First-principles data

crystal & symmetry & system & functional & net magnetic moment [μB per atom] \\
\hline
VCr2Pt8 & Immm & (001) surface, 17.3 Å film & DFT (r2SCAN) & 0.59 \\
Hf3TiBr10I2 & Cm & - & rVV10 & 0.06 \\